r2SCAN with HSE06's shift predicts that amorphous Hf₀.₆₄Al₀.₃₁Ti₀.₀₅O₁.₈₅ (remark: a learned potential made the glass) has a computed Tauc gap of 4.63 eV and a refractive index at 633 nm of 2.003.

r2SCAN with HSE06's shift predicts that amorphous Hf₀.₅₆Ta₀.₃₂Ti₀.₁₂O₂.₁₆ (remark: a learned potential made the glass) has a computed Tauc gap of 4.46 eV and a refractive index at 633 nm of 2.131.

r2SCAN with HSE06's shift gives amorphous aluminum silicon boron oxynitride (Si/(Al+Si+B) = 0.34, B/(Al+Si+B) = 0.29, N/(N+O) = 0.24) (remark: a learned potential made the glass) a computed Tauc gap of 5.63 eV and a refractive index at 633 nm of 1.658.

r2SCAN with HSE06's shift predicts that amorphous Zr₀.₅₇Ti₀.₂₃W₀.₂O₂.₂ (remark: a learned potential made the glass) has a computed Tauc gap of 4.19 eV and a refractive index at 633 nm of 2.206.

r2SCAN with HSE06's shift gives amorphous zirconium hafnium yttrium oxynitride (Hf/(Zr+Hf+Y) = 0.2, Y/(Zr+Hf+Y) = 0.19, N/(N+O) = 0.5) (remark: a learned potential made the glass) a computed Tauc gap of 3.11 eV and a refractive index at 633 nm of 2.503.

r2SCAN with HSE06's shift gives amorphous Si₀.₇₄B₀.₂₆O₁.₈₇ (remark: a learned potential made the glass) a computed Tauc gap of 8.02 eV and a refractive index at 633 nm of 1.467.

r2SCAN with HSE06's shift predicts that amorphous Si₀.₆₁Y₀.₃₉O₁.₈ (remark: a learned potential made the glass) has a computed Tauc gap of 6.45 eV and a refractive index at 633 nm of 1.687.

r2SCAN with HSE06's shift predicts that amorphous Zr₀.₆₁Ti₀.₂₃La₀.₁₆O₁.₉₂ (remark: a learned potential made the glass) has a computed Tauc gap of 4.53 eV and a refractive index at 633 nm of 2.186.

r2SCAN with HSE06's shift gives amorphous Sn₀.₂₉Al₀.₂₅In₀.₂₄Ga₀.₂₂O₁.₆₅ (remark: a learned potential made the glass) a computed Tauc gap of 2.77 eV and a refractive index at 633 nm of 1.969.

r2SCAN with HSE06's shift gives amorphous Ge₀.₃Te₀.₅₃Se₀.₁₇ (remark: a learned potential made the glass; this method failed a lab check: Tauc gap, between like materials) a computed Tauc gap of 0.729 eV.

r2SCAN with HSE06's shift gives amorphous Sb26As14Se60 (remark: a learned potential made the glass; this method failed a lab check: Tauc gap, between like materials) a computed Tauc gap of 1.37 eV.

r2SCAN with HSE06's shift predicts that amorphous Ta₀.₃₄Zr₀.₃Y₀.₂Sc₀.₁₆O₁.₉₉ (remark: a learned potential made the glass) has a computed Tauc gap of 4.91 eV and a refractive index at 633 nm of 2.124.